gaseous Mo(cod)(CO)3, name: tricarbonyl(1,5-cyclooctadiene)molybdenum by binary-encounter-Bethe (BEB) theory on G0W0 levels//ωB97X-D3(BJ) (remark: not checked against measurements) -> σ_max (total electron-impact ionization) 37.4 Å², electron energy at the peak of the ionisation cross section 76 eV
zinc blende Si0.5Ge0.5, B_Ge-F_i associate, an ordered alloy, charge -1, spin 1/2, about Cs symmetry, nucleus: Si with 4 Ge at 2.39 to 2.40 Å, 5.51 Å from the atom with the most spin by HSE06 hybrid DFT (remark: this charge is never the stable one; probably depends on the cell's size; the isotropic part lacks core polarization) -> ²⁹Si principal hyperfine coupling constant (smallest in magnitude) -45.1 MHz, ²⁹Si A-tensor principal component of second-largest magnitude -45.2 MHz, ²⁹Si A-tensor eigenvalue of greatest magnitude -54.9 MHz
cubic Sc2O3 (Ia-3), interstitial H, net spin 0 μB at charge +1 and 1 μB at charge 0 by DD-r²SCAN (remark: one charge is never the lowest (negative U); the carrier changes its orbital on the way; one vibration describes it poorly; from an extrapolated curve; such barriers missed their lab check, and real ones can be far lower) -> electron capture barrier E_b (classical, CCD, initial charge state q = +1) 0.78 eV, Marcus barrier for electron capture in charge state +1 0.75 eV
reaction AlCpI2* → AlI2* + (Cp)* on Al/Rh-terminated RhAl(110) by harmonic transition-state theory on optB88-vdW//rev-vdW-DF2 (remark: the same calculation in rev-vdW-DF2 missed its lab check on barriers; an adsorbate's ring lies on the surface, and has nearly left its metal; the barrier may be far too high, as the path may not begin at the reactant's lowest pose; only an estimate, as no saddle converged) -> base-10 logarithm of the forward reaction rate constant in s⁻¹ at 200 °C 9.1, base-10 logarithm of the forward reaction rate constant in s⁻¹ at 300 °C 9.7, base-10 logarithm of the forward reaction rate constant in s⁻¹ at 400 °C 10.1
amorphous ternary oxide containing gallium and zinc in a mole ratio of 1 to 2, Ga atom (bonded to 4 O at 1.77 to 1.91 Å), defect-free, quenched sample 5 by LAK on r²SCAN geometries (remark: such values missed their lab check; a learned potential made the glass) -> ⁷¹Ga quadrupole coupling C_Q (eQV_zz/h) -21.1 MHz
diamond cubic Si, Bi_Si-V_Si associate, charge -1, spin 1, about C3v symmetry, nucleus: Si with 3 Si at 2.34 to 2.36 Å, with the most spin, mean of 3 alike by PBEsol on HSE06 geometries (remark: the isotropic part lacks core polarization) -> isotropic hyperfine constant a(²⁹Si) -139 MHz, anisotropic ²⁹Si hyperfine constant b (A∥ = a + 2b) -13.8 MHz
HfO2 (Pca2_1, no. 29), C_O-Y_Hf associate, charge 0, spin 1/2, on the O site with 4 Hf at a mean 2.18 Å, about C1 symmetry, nucleus: Hf with 6 O at 2.03 to 2.23 Å and 1 C at 2.21 Å, 2.21 Å from the atom with the most spin by r²SCAN on HSE06 geometries (remark: the electron may be partly the host's own; the isotropic part lacks core polarization) -> isotropic hyperfine coupling constant of ¹⁷⁷Hf -13.4 MHz, ¹⁷⁷Hf anisotropic hyperfine parameter b (A∥ = a + 2b) 0.58 MHz
amorphous In2O3, nearest metal to an H on metal at an O vacancy holding two H (charge +2) by r²SCAN ΔSCF (remark: not checked against measurements; a learned potential made the glass) -> In 3d XPS BE shift variability between sites where the probed atom is In (1 SD, n = 7) 0.18 eV
amorphous ternary oxide containing indium and zinc in a mole ratio of 1 to 3, Zn atom (with a share of the trapped electrons; neighbours O at 1.98, 1.98 and 2.00 Å; nearest metal In at 2.82 Å; 3.89 Å from the defect) at interstitial H (charge -1; as a hydroxyl; nearest metals Zn at 2.4 Å, Zn at 2.7 Å, Zn at 2.7 Å, In at 2.8 Å and In at 2.9 Å) by LAK ΔSCF on r²SCAN geometries (remark: not checked against measurements; a learned potential made the glass; it may ionize in a larger cell; metals trap two of the electrons, and in HSE06 such forms are almost never as stable as charge +1; includes a lasting rearrangement of the glass; without the cell's charged background, about 0.2 eV higher per unit of positive charge) -> E_B(Zn 2p) − ⟨E_B(Zn 2p, defect-free film)⟩ -0.32 eV
wurtzite GaN, F_N-Sc_Ga associate, net spin 0 μB at charge +2 and 1 μB at charge +1 by r²SCAN + one-dimensional multiphonon theory with HSE06 coupling (remark: one charge is never the lowest (negative U); one vibration describes it poorly; such values missed their lab check badly, and real capture can be far faster) -> direct nonradiative multiphonon hole capture cross section at room temperature, initial charge state +1 1.4e-19 cm²
initially bare hexagonal La2O3(0001) after adsorption of 0.8 HF per nm², 1.20 nm² cell by r²SCAN+rVV10 (remark: a rebuilt layer, which a real surface needn't reach) -> avg. Bader partial charge, added H on 1 O 0.54 e, mean H-O bond length for added hydrogen bonded to 1 O 0.961 Å
splitting of surface-bound CH3OH into surface-bound CH2OH and one hydrogen adatom on the silicon/titanium-terminated (131) face of C54 TiSi2 (a-axis shortest, c-axis longest) by harmonic transition-state theory on rev-vdW-DF2 (remark: this method missed its lab check on barriers; the barrier may be too low, as DFT didn't follow the whole path) -> base-10 logarithm of the forward reaction rate constant in s⁻¹ at 200 °C 2.1, base-10 logarithm of the forward reaction rate constant in s⁻¹ at 300 °C 3.8, base-10 logarithm of the forward reaction rate constant in s⁻¹ at 400 °C 5.0, log10 of the site-normalized backward rate constant in s⁻¹ at unit coverages, 300 °C 6.8, log10 of the reactive uptake coefficient per gas-surface collision at T = 300 °C -1.2
CuAu-I ordered InGaAs2 (P-4m2), C on As's site next to Sn on In's site, In and Ga in alternate (001) planes (the real alloy is mostly random), charge 0, Cs symmetry by HSE06 at r²SCAN's lattice -> mean C–Ga distance over 2 neighbors of the defect C atom in a 64-site cell with one k-point 2.083 Å
excess argon atom in a-Ti35Al15N50, mean over cells, most stable site half filled in equilibrium with ideal Ar gas by RPBE on rescaled r²SCAN geometries (remark: not checked against measurements; a site's energy may be too low, if the glass itself settled; a cell of the glass isn't fully settled; a most stable site has a host atom moved to another place, and a lower one may have been missed; the glass itself settled at a site, which makes this unsure; a learned potential made the glass) -> gas pressure at 25 °C as log₁₀(p/bar) 55.9, gas pressure at 100 °C as log₁₀(p/bar) 46.0, gas pressure at 400 °C as log₁₀(p/bar) 28.4
the first transition state in the aqueous oxidation of the Si-Si bond of SiH(OH)-Si on an edge of a ten-atom cage cut from silicon and capped with H, as on a (100) face (a cluster model of silicon) by H2O2 with HCl, 3 further explicit waters, etchant at 1 mol/L, its parts already together, multistep oxidation; at this point: Si-O forms and H transfer by B3LYP-D4/C-PCM -> r(Si–Si_leaving) 2.363 Å, unsigned wavenumber of the imaginary mode 473 cm-1, forming Si–O bond distance 1.951 Å, angle between the forming bond and the leaving-group bond 88 °
alpha-quartz GeO2 (P3_121, no. 152), Mg_Ge center, net spin 1 μB at charge -1 and 0 μB at charge -2 by HISS (remark: such values missed their lab check) -> 0 K emission peak width (FWHM) for capture of a CBM electron by the -1 charge state 0.59 eV
O dangling bond (backed by one Si) with added H near the interface of amorphous SiO2 on monolayer MoS2, 0.8 Å into the amorphous SiO2 from interface 2 by r²SCAN+rVV10 (remark: one site in one model; includes a wider rearrangement of the stack; a lower structure may be missing; the same calculation in HSE06 missed its lab check) -> binding energy of H relative to a free H atom (positive if bound), charge state 0 before and after binding 5.08 eV, binding energy relative to a free H atom, positive if bound, Fermi level at the valence-band top of 1L MoS2 4.52 eV
Ta5N6 (P63/mcm), F migration by the interstitial mechanism, in the fastest direction, along [001], under 1 bar of F2, as if the solution stayed dilute and no compound formed by r²SCAN + harmonic transition-state theory (remark: not checked against measurements; the real crystal is probably full of vacancies, unlike this ideal one; one saddle of the network is mostly a move of host atoms, with an assumed prefactor; beyond the dilute limit, so only a formal value) -> log10 P (permeability in atoms/m/s, T = 100 °C) -11.9
a-InGaZnO (In:Ga:Zn = 1:1:4), metal atom (of those within 4 Å) whose 1s level changes most at an O vacancy (charge +2) by LAK on r²SCAN geometries (remark: such values missed their lab check, which had only other elements; a learned potential made the glass; some sites include a lasting rearrangement of the glass) -> average absolute ¹¹⁵In quadrupole coupling constant C_Q over 6 sites occupied by In 269 MHz, magnitude of the ¹¹⁵In NQCC C_Q, lowest of 6 In-occupied sites 185 MHz, largest ¹¹⁵In NMR quadrupolar coupling magnitude C_Q among 6 sites where the atom in question is indium 328 MHz, 1σ spread in the magnitude of C_Q(¹¹⁵In) across 6 In sites 61 MHz
amorphous ternary oxide containing indium and gallium in a mole ratio of 1 to 1, O atom (of a hydroxyl; neighbours Ga at 1.92 Å (which has 4 O), In at 2.15 Å (4 O); H at 0.987 Å; 0.99 Å from the defect) at an O vacancy holding two H (charge +2; as one H on metal and a hydroxyl; the missing O was bonded to 3 In and 1 Ga; nearest metals In at 2.0 Å, In at 2.2 Å, Ga at 2.4 Å, In at 2.8 Å and In at 3.8 Å) by HSE06 on r²SCAN geometries (remark: such values missed their lab check; a learned potential made the glass) -> electric quadrupole coupling constant C_Q of the O-17 nucleus 7.53 MHz, EFG asymmetry parameter η 0.29
wet-etch step in which NH3 in water breaks the Si–Si bond of the SiH3-SiH3 model of silicon, 3 further explicit waters, etchant at 1 mol/L, direct path with no adduct by LC-ωPBE-D3(BJ)/SMD//B3LYP-D4 (remark: this method missed its lab check) -> first-intermediate Gibbs energy relative to separated reactants, with the bond cleaved and a new group on the center at 25 °C 144.9 kJ/mol, ΔG of the second intermediate vs. separated reactants (bond broken, new group bound to the center, 25 °C) 125.6 kJ/mol, ΔG(separated reactants → TS3) at 25 °C with 2 H transfers in TS3 121.7 kJ/mol
dissociation of adsorbed SiH3CH3 into adsorbed SiH2CH3 and H on CH3-precovered Co/Si-terminated CoSi(100) (6.8 CH3/nm²), 1.17 nm² cell by optB88-vdW//rev-vdW-DF2 (remark: the same calculation in rev-vdW-DF2 missed its lab check on clean surfaces' barriers; the layer rearranges into a higher form than its reference, and a lower one may exist; any barrier to entering the layer is left out) -> E_a,app (from the gas-phase reactant) -0.23 eV
H-H bond scission in adsorbed H2 to give 2 H* on Ir(111) precovered by 7.8 Cl nm⁻², 1.03 nm² cell by harmonic transition-state theory on rev-vdW-DF2 (remark: this method missed its lab check on clean surfaces' barriers; the search may have missed a lower arrangement of the layer; no saddle was found on the path) -> base-10 logarithm of the forward reaction rate constant in s⁻¹ at 200 °C 11.7, base-10 logarithm of the forward reaction rate constant in s⁻¹ at 300 °C 12.1, base-10 logarithm of the forward reaction rate constant in s⁻¹ at 400 °C 12.3, log10 of the site-normalized backward rate constant in s⁻¹ at unit coverages, 300 °C 11.1, log10 of the probability of reaction per impinging gas molecule at 300 °C, provided the layer does not block it -1.7
amorphous In-Ga-Zn oxide (In:Ga:Zn = 1:2:1), Zn atom (bonded to 4 O; 3.48 Å from the defect) at interstitial H (charge -1; as H on metal; nearest metals Zn at 1.6 Å, Zn at 1.8 Å, Zn at 2.9 Å, In at 3.3 Å and Ga at 3.5 Å) by HSE06 on r²SCAN geometries (remark: such values missed their lab check; a learned potential made the glass; usually not the lowest form at this charge; includes a lasting rearrangement of the glass) -> QCC C_Q for Zn-67 21.9 MHz
elementary step AlH(CH3)2Cl(ads) + Cu(ads) → AlH(CH3)Cl(ads) + Cu(CH3)(ads) on θ-CuAl2(101) (Al/Cu termination) by harmonic transition-state theory on RPBE//rev-vdW-DF2 (remark: a bond is so stretched that an adsorbate may be little more than its pieces; the saddle is only one stage's, and another may be higher; the barrier may be far too high, as the path may not begin at the reactant's lowest pose; DFT didn't follow the whole path) -> log10 of the forward rate constant in s⁻¹ at 200 °C, per site at unit coverages 2.5, log10 of the forward rate constant in s⁻¹ at 300 °C, per site at unit coverages 4.2, log10 of the forward rate constant in s⁻¹ at 400 °C, per site at unit coverages 5.4
reaction Ru(CH2CHCHCH2)(PhEt)(g) + 32/3 O3(g) → Ru(s) + 12 CO2(g) + 8 H2O(g), PhEt: ethylbenzene by ωB97M(2) with measured sublimation enthalpies (remark: the same calculation in ωB97M-V missed its lab check) -> Δ_rH(298 K) -89.15 eV
ordered Mg0.75Cd0.25Te (P-43m, no. 215), Bi_Mg center, an ordered alloy by DD-RSH-CAM -> full width at half maximum of the emission band at room temperature for hole capture at charge 0 0.49 eV
alpha-Al2O3 (R-3c, no. 167), C_O-Ge_Al associate, charge 0, spin 1/2, about C1 symmetry, nucleus: Al with 5 O at 1.86 to 2.05 Å and 1 C at 2.03 Å, 2.03 Å from the atom with the most spin by PBEsol on HSE06 geometries (remark: the isotropic part lacks core polarization) -> a_iso(²⁷Al) 71.1 MHz, ²⁷Al dipolar hyperfine coupling b (A_∥ = a_iso + 2b) 7.61 MHz
Hf(OH)Cl3 + H2O → Hf(OH)2Cl2 + HCl TS (protolysis, gas phase), singlet path by ωB97X-D3(BJ) -> length of the Hf-Cl bond being cleaved 2.78 Å, Hf-Cl Mayer bond order (breaking bond) 0.38, length of the H-O bond being cleaved 1.42 Å, H-O Mayer bond order (breaking bond) 0.20, forming Hf–O bond length 2.04 Å, Mayer bond index for the forming Hf-O bond 0.80
gaseous WOCl4(C2H4), name: tetrachloro(ethylene)oxotungsten by G0W0@ωB97X-D3(BJ)//ωB97X-D3(BJ) (remark: not checked against measurements) -> binding energy of occupied level 7, counted from the highest, with levels of like energy grouped 13.7 eV, binding energy of occupied level 8, counted from the highest, with levels of like energy grouped 14.2 eV, binding energy of occupied level 9, counted from the highest, with levels of like energy grouped 14.8 eV, binding energy of occupied level 10, counted from the highest, with levels of like energy grouped 14.8 eV, binding energy of occupied level 11, counted from the highest, with levels of like energy grouped 15.2 eV, binding energy of occupied level 12, counted from the highest, with levels of like energy grouped 15.6 eV
amorphous In-Ga-Zn oxide (In:Ga:Zn = 1:4:1), Zn atom (bonded to 5 O at 1.95 to 2.22 Å), defect-free, quenched sample 4 by r²SCAN with semicore states (remark: such values missed their lab check; a learned potential made the glass) -> QCC C_Q for Zn-67 21.3 MHz
H_i in low-density a-InGaZnO4 (ρ = 4.75 g/cm³), 168-atom sample no. 7 by r²SCAN + transition-state theory (remark: a learned potential made the glass; the activation energy is too high, to judge by measurements) -> activation energy of the defect diffusion coefficient, charge +1, 100–400 °C 1.20 eV, common logarithm of the pre-exponential diffusion constant D₀ in cm² s⁻¹, charge state +1, 100 to 400 °C -2.1